Calculated properties

Cs2Ge2Cl3Br3 (P-4m2, tetragonal), under an applied pressure of 1 GPa / DFT-PBE / ΔV/V -3.610 %
SnZrS3Se (P3m1, trigonal), under an applied pressure of 4.5 GPa / PBE+D3(BJ) / ΔV/V -9.014 %
SnPBr (P3m1, trigonal), under an applied pressure of 2 GPa / r²SCAN+rVV10 / ΔV/V -6.107 %
Al2B4N5P (P3m1, trigonal), under an applied pressure of 3 GPa / r²SCAN+D3(BJ) / ΔV/V -8.893 %
Sn5S2SeTe2 (I4mm, tetragonal), under an applied pressure of 3 GPa / DFT-PBE / ΔV/V -6.981 %
WTa4N4Cl4 (P3m1, trigonal), under an applied pressure of 6 GPa / rev-vdW-DF2 / ΔV/V -11.58 %
Al2Cd4AgIr (R3m, rhombohedral), under an applied pressure of 5 GPa / DFT-PBEsol / ΔV/V -5.830 %
CuPr2S4 (I4/mmm, tetragonal), under an applied pressure of 3 GPa / DFT-PBEsol / ΔV/V -3.153 %
FePSe3 (R-3, rhombohedral), under an applied pressure of 3 GPa / PBE+D3(BJ) (remark: doubtful) / ΔV/V -6.394 %
Ga2TeSe (P-6m2, hexagonal), under an applied pressure of 2 GPa / PBE+D3(BJ) / ΔV/V -5.594 %
PbSiCSn (R3m, rhombohedral), under an applied pressure of 3 GPa / rev-vdW-DF2 / ΔV/V -4.378 %
NbMoS3Se (P3m1), at 3 GPa / r²SCAN+D3(BJ) / ΔV/V -5.040 %
Ni6CoPd (R-3m, rhombohedral), under an applied pressure of 5 GPa / DFT-PBEsol / ΔV/V -2.173 %
SnPbSSe (R3m, rhombohedral), under an applied pressure of 3 GPa / DFT-PBEsol / ΔV/V -4.626 %
Al7NiPt2Ru4 (P4mm, tetragonal), under an applied pressure of 8 GPa / DFT-r2SCAN / ΔV/V -3.452 %
TiHf3O8 (I-42m, tetragonal), under an applied pressure of 12 GPa / DFT-PBEsol / ΔV/V -5.068 %
GaAlNP (R3m), at 5 GPa / DFT-r2SCAN / ΔV/V -3.684 %
Al2ZnGeO6 (P-6m2, hexagonal), under an applied pressure of 4.5 GPa / r²SCAN+D3(BJ) / ΔV/V -3.252 %
Ge2Sn3Si3 (R3m), at 1 GPa / DFT-PBEsol / ΔV/V -1.526 %
SnZnO2 (P4mm, tetragonal), under an applied pressure of 4 GPa / PBE+D3(BJ) / ΔV/V -11.51 %
Re2Ta2SeTe7 (P3m1, trigonal), under an applied pressure of 1.5 GPa / r²SCAN+rVV10 / ΔV/V -3.549 %
Ge5Se2Te3 (R-3m, rhombohedral), under an applied pressure of 1.5 GPa / DFT-r2SCAN / ΔV/V -2.494 %
WRuO5 (I4mm, tetragonal), under an applied pressure of 3 GPa / DFT-PBEsol / ΔV/V -2.630 %
HgBaF4 (R-3m, rhombohedral), under an applied pressure of 2 GPa / DFT-PBEsol / ΔV/V -2.403 %